compound	space group	method	atomic volume [Å³ per atom]
HfZrRuRh	F-43m	DFT (r2SCAN)	17.2
Cd2GeSe4	Fmm2, #42	DFT (PBEsol)	27.7